Q: What does hybrid DFT (HSE06) give for the Mg-Si pair (Mg_In–Si_In) in bixbyite diindium trioxide (space group Ia-3) (charge +1, spin 1/2, on the In site with 6 O at a mean 2.18 Å and the In site with 6 O at a mean 2.19 Å, about C1 symmetry, nucleus: In with 6 O at 2.12 to 2.29 Å, 2.24 Å from the atom with the most spin) (remark: a lower, rearranged state exists)?
A: The indium-115 quadrupole coupling constant eQV_zz/h is 165 MHz, the asymmetry of the EFG tensor is 0.55, the local spin population from Voronoi analysis is -0.005 electrons, the net s-electron spin within the atom's projector augmented-wave sphere is -0.003 electrons and the p-orbital spin population in the atom's PAW sphere is -0.005 electrons.